DFT results

PBE run on Mo3Co3As2P [P-62m] finished: theoretical density = 9.13 g/cm3, formation energy with respect to competing phases = 37 meV per atom, energy of cohesion = 5.14 eV/atom, density of states at the Fermi level = 0.76 per eV per atom
PBE run on HfSiO4 [I41/amd] finished: theoretical density = 6.77 g/cm3, energy of cohesion = 7.05 eV/atom; vs observed: density 7 g/cm³ (hafnon, zircon type)
r2SCAN run on AlMoO3 [R-3] finished: theoretical density = 5.83 g/cm3, formation energy with respect to competing phases = 53 meV per atom, energy of cohesion = 6.10 eV/atom
r²SCAN+rVV10 run on Cs2PbAs2 [Ibam] finished: theoretical density = 5.07 g/cm3, formation energy with respect to competing phases = 95 meV per atom, energy of cohesion = 2.61 eV/atom
r²SCAN+rVV10 run on SrLa2Se4 [I-42d] finished: theoretical density = 5.97 g/cm3, formation energy with respect to competing phases = -17 meV per atom, energy of cohesion = 5.41 eV/atom
r2SCAN run on Cs4Sr(O2)3 [P-6m2] finished: theoretical density = 3.84 g/cm3, formation energy with respect to competing phases = 274 meV per atom, energy of cohesion = 3.11 eV/atom
PBE run on SmCuTeSe [P21/c] finished: theoretical density = 7.27 g/cm3
r²SCAN+rVV10 run on Cu2ZnI4 [I-4] finished: theoretical density = 5.50 g/cm3, formation energy with respect to competing phases = 12 meV per atom, energy of cohesion = 2.64 eV/atom
optB86b-vdW run on NdTe2Se [Cmcm] finished: theoretical density = 6.85 g/cm3, formation energy with respect to competing phases = -18 meV per atom, density of states at the Fermi level = 0.18 per eV per atom
PBE run on Cr3Ru5As4 [Pm] finished: theoretical density = 9.11 g/cm3, formation energy with respect to competing phases = 84 meV per atom, energy of cohesion = 4.94 eV/atom, density of states at the Fermi level = 0.37 per eV per atom
PBE run on NaVCl3 [Cmcm] finished: theoretical density = 2.38 g/cm3, formation energy with respect to competing phases = 79 meV per atom, energy of cohesion = 3.55 eV/atom
r2SCAN run on AgLuF4 [I4/mcm] finished: theoretical density = 7.14 g/cm3, formation energy with respect to competing phases = 16 meV per atom, energy of cohesion = 5.08 eV/atom
r2SCAN run on Mn3Fe2B2 [Amm2] finished: theoretical density = 6.79 g/cm3, formation energy with respect to competing phases = 114 meV per atom, energy of cohesion = 4.64 eV/atom, density of states at the Fermi level = 0.37 per eV per atom
PBE run on Ni5CuB4 [C2/m] finished: theoretical density = 7.56 g/cm3, formation energy with respect to competing phases = 20 meV per atom, energy of cohesion = 5.46 eV/atom, density of states at the Fermi level = 0.39 per eV per atom
r2SCAN run on Lu3Co2Ir5B2 [Cm] finished: theoretical density = 15.24 g/cm3, formation energy with respect to competing phases = 41 meV per atom, energy of cohesion = 6.57 eV/atom, density of states at the Fermi level = 0.53 per eV per atom
r2SCAN run on 2H-BaMnO3 [P63/mmc] finished: theoretical density = 5.88 g/cm3, formation energy with respect to competing phases = -30 meV per atom, energy of cohesion = 5.38 eV/atom; vs observed: BaMnO3 (β, hexagonal, P63/mmc): density 6.11 g/cm³ (X-ray density)
r²SCAN+D4 run on P2H4S2 [C2/c] finished: theoretical density = 1.62 g/cm3, formation energy with respect to competing phases = 94 meV per atom
r2SCAN run on Ba3Si2B6O16 [P-1] finished: theoretical density = 4.22 g/cm3, energy of cohesion = 6.60 eV/atom
r²SCAN+rVV10 run on Na2CrSe2 [Immm] finished: theoretical density = 3.77 g/cm3, formation energy with respect to competing phases = 115 meV per atom, energy of cohesion = 3.26 eV/atom
r²SCAN+rVV10 run on Rb4MnTeCl4 [Cm] finished: theoretical density = 3.29 g/cm3, energy of cohesion = 3.35 eV/atom
r²SCAN+U run on Ca3Co2O6 [Fdd2], no spin finished: theoretical density = 4.36 g/cm3
PBE run on monoclinic TaTe2 [C2/m] finished: theoretical density = 8.63 g/cm3, formation energy with respect to competing phases = -32 meV per atom, energy of cohesion = 4.68 eV/atom, density of states at the Fermi level = 0.37 per eV per atom; vs observed: density 9.16 g/cm³ (monoclinic)
r²SCAN+rVV10 run on TlBr [R3m] finished: theoretical density = 6.06 g/cm3, formation energy with respect to competing phases = 118 meV per atom, energy of cohesion = 2.75 eV/atom; vs observed: TlBr (B2, Pm-3m): density 7.557 g/cm³; TlBr (Pm-3m): cohesive energy 111.5 kcal/mol (experimental atomization energy per formula unit)
r2SCAN run on KCuCdS2 [I-4m2] finished: theoretical density = 4.16 g/cm3, formation energy with respect to competing phases = 75 meV per atom, energy of cohesion = 3.13 eV/atom
r2SCAN run on FeNi3N [Pm-3m] finished: theoretical density = 7.87 g/cm3, formation energy with respect to competing phases = 174 meV per atom, energy of cohesion = 4.62 eV/atom, density of states at the Fermi level = 0.97 per eV per atom
r2SCAN run on LiMnAs [P4/nmm] finished: theoretical density = 4.17 g/cm3, energy of cohesion = 3.27 eV/atom; vs observed: density 4.02 g/cm³ (LiMnP type, measured density)
r2SCAN run on CsCd2PBr2 [P-4m2] finished: theoretical density = 4.63 g/cm3, formation energy with respect to competing phases = 18 meV per atom, energy of cohesion = 2.49 eV/atom
r2SCAN run on Ba2CoTaSe6 [P-3m1] finished: theoretical density = 6.40 g/cm3, formation energy with respect to competing phases = 24 meV per atom, energy of cohesion = 4.53 eV/atom
r2SCAN run on YPt2Si2 [I4/mmm] finished: theoretical density = 10.39 g/cm3, energy of cohesion = 6.06 eV/atom, density of states at the Fermi level = 0.54 per eV per atom
r2SCAN run on Cs2ThO3 [C2/m] finished: theoretical density = 6.75 g/cm3, formation energy with respect to competing phases = -6 meV per atom, energy of cohesion = 5.33 eV/atom; vs observed: Cs2ThO3 (cubic): density 6.349 g/cm³ (theoretical (X-ray) density)
r²SCAN+rVV10 run on TcO(SeO3) [C2/m] finished: theoretical density = 5.39 g/cm3, formation energy with respect to competing phases = 69 meV per atom, energy of cohesion = 4.64 eV/atom
r2SCAN run on LaAsP4 [P-1] finished: theoretical density = 4.21 g/cm3, formation energy with respect to competing phases = 7 meV per atom, energy of cohesion = 4.06 eV/atom